First-principles data

Task: estimate the HSE06-D3(BJ)//r²SCAN+rVV10 result for the reaction Zr(OiPr)3* + F* + iPrOH(g) → Zr(OiPr)4* + HF(g) at a top Zr atom (originally bonded to 6 F) on (100) crystal plane of beta-phase ZrF4, as a surface (cell area 1.54 nm²) (remark: not checked against measurements; a state may be metastable).
Answer: ligand uptake energy (negative = exothermic) 0.18 eV

Q: What does r²SCAN+rVV10 give for the reaction Zr* + NH3(g) → Zr(NH3)* at a top Zr atom (originally bonded to 6 F) on amorphous ZrF4 (1.39 nm² cell) (remark: not checked against measurements; one site of one small amorphous model)?
A: The ligand uptake energy (negative = exothermic) is -1.50 eV.